- amorphous 60Al2O3-34La2O3-6Ta2O5 (mol%): r2SCAN+rVV10 (remark: a learned potential made the glass; this method failed its lab check; its conductivities tend to be low) k_AF (T = 100 K) 0.390 W m⁻¹ K⁻¹, k_AF (T = 150 K) 0.556 W m⁻¹ K⁻¹, k_AF (T = 200 K) 0.679 W m⁻¹ K⁻¹, k_AF (T = 250 K) 0.767 W m⁻¹ K⁻¹, k_AF (T = 400 K) 0.912 W m⁻¹ K⁻¹, k_AF (T = 500 K) 0.959 W m⁻¹ K⁻¹
- amorphous Si0.95Al0.05O0.79N0.79: r2SCAN+rVV10 (remark: a learned potential made the glass) isochoric specific heat capacity from harmonic phonons at 500 K 0.965 J/g·K, isochoric specific heat capacity from harmonic phonons at 600 K 1.03 J/g·K